Computed values

W2MoO9 in Cmmm, +2.25% (001) biaxial strain | HSE06@PBE | calculated min. direct gap 2.372 eV
Ga3B2As5 in R3m | DFT-PBE (remark: doubtful: the gap is so narrow that the bands may be crossed or inverted) | calculated min. direct gap 0.054 eV
Rb6ClBr5 in C2/m, +1% biaxial strain in the (100) plane | DFT (r2SCAN) | calculated min. direct gap 4.861 eV
SrBiSbO6 in P312, at 15 GPa | HSEsol | calculated min. direct gap 3.701 eV